- clean c-TaN(100) with a distorted structure, C atom (bonded to 2 C and O, and to Ta of the surface) of intact adsorbed acetylacetone (enol), surface concentration Γ = 0.65 nm⁻²: RPBE ΔSCF on r2SCAN+rVV10 geometries (remark: its lab check passed, but had no case like this; the thin slab distorts; the surface is metastable, as it has a lower form; the slab is probably too thin, so it may be 0.4 eV off; at best metastable, as a reacted form is lower) core-level C 1s binding energy (from the Fermi level, calibrated to one measured line) 285.72 eV
- the reaction vtms* → Si(CH3)3* + CH2CH* on Cu(111), vtms: vinyltrimethylsilane, SiC5H12: rev-vdW-DF2 (remark: not checked against measurements) reaction energy (each species adsorbed separately) 0.44 eV
- reaction MoBr4* → MoBr3* + Br* on hexagonal MoSi2(10-11): non-spin-polarized r2SCAN+rVV10//rev-vdW-DF2 in VASP (remark: the same calculation in rev-vdW-DF2 missed its lab check; these minima needn't be the lowest) forward barrier from the local minimum just before the transition state 0.139 eV, reverse barrier from the local minimum just after the transition state -0.020 eV
- InGaZnO4 in a low-density amorphous state at 5.53 g/cm³, Ga atom (bonded to 4 O; 3.54 Å from the defect) at interstitial H (charge -1; as a hydroxyl; nearest metals Zn at 2.4 Å, Zn at 2.4 Å, Ga at 2.5 Å, In at 2.9 Å and Ga at 2.9 Å): r2SCAN (remark: not checked against measurements; a learned potential made the glass; metals trap two of the electrons, and in HSE06 such forms are almost never as stable as charge +1; includes a lasting rearrangement of the glass; without the cell's charged background, about 0.2 eV higher per unit of positive charge; with the core hole its sign may differ) initial-state Ga 1s binding-energy shift (relative to its element's mean in the defect-free film) 0.12 eV, initial-state Ga 1s binding-energy shift (relative to the same atom without the defect) -0.34 eV
- dissociative ionization of gaseous In(SiH3) to In + SiH3⁺ + 2 e⁻ by electron impact: ωB97M-V//ωB97X-D3(BJ) (remark: not checked against measurements) thermochemical threshold energy at 0 K 10.04 eV
- a single Pt adatom on Pt(111) under 1.5% of biaxial compression: RPBE (remark: the same calculation in r2SCAN+rVV10 missed its lab check on metal adatoms) adsorption energy from the free atom (negative if bound) -3.760 eV
- a-WO3 with 4.1 OH/nm² (W native oxide model), reaction O-H* + Hf(NMe2)4 → O-Hf(NMe2)3* + HNMe2 (Hf(NMe2)4 = tetrakis(dimethylamido)hafnium) at a full inhibitor layer of (dimethylamino)trimethylsilane (bound by SiMe3(NMe2) + H* → SiC3H9* + C2H7N; 2.7 per nm²), 1.46 nm² supercell, gas pressure 10 Pa: transition-state theory on rev-vdW-DF2//r2SCAN+rVV10 (remark: not checked against measurements; a surface atom is drawn up, over an unknown barrier; from a constrained structure, not a true saddle; one patch of a glass that a learned potential made; the true top may be higher; with estimated vibrations) log10 of the rate constant of the reaction from the adsorbed state in s⁻¹ (250 °C) -22.0
- the gas-phase reaction HfCp(NMe2)3 + HF → HfCpF(NMe2)2 + HNMe2: r2SCAN-D4//PBE0-D3(BJ) (remark: not checked against measurements; the reactants first form a complex; the barrier from the reactants' complex may be much higher) activation enthalpy at 298 K (one step, from separated reactants) -58.8 kJ/mol
- gas-phase insertion pathway from NbF5 + SiH2 to Nb(SiH2F)F4: ωB97X-D3(BJ) Nb-F distance (reacting bond in the first reactant) 1.87 Å, Nb-F Mayer bond order (reacting bond in the first reactant) 0.93, Hirshfeld charge on the Nb in the first reactant 1.16 e
- gas-phase dissociative electron attachment e⁻ + BEt → B⁻ + C2H5: r2SCAN-D4//ωB97X-D3(BJ) (remark: not checked against measurements) thermochemical threshold energy at 0 K 2.91 eV
- 2H-AlN, C_N center, charge +1, spin 1, about C1 symmetry, nucleus: Al with 3 N at 1.85 Å and 1 C at 2.15 Å, 2.15 Å from the atom with the most spin: HSE06 (remark: the isotropic part lacks core polarization) isotropic ²⁷Al hyperfine coupling a -12.2 MHz, axial ²⁷Al hyperfine coupling b (A∥ = a + 2b) 7.61 MHz
- Br-substituted 2H-WS2 (P63/mmc, 1.56% of S replaced, N_Br = 5.7×10²⁰ cm⁻³), non-SOC calculation, bulk layered phase, ordered array of charge-neutral dopants, undoped lattice constants from r2SCAN+rVV10: r2SCAN on r2SCAN+rVV10 geometries (remark: not checked against measurements; one dopant per cell can't show mixed charge states) number of free electrons per dopant 1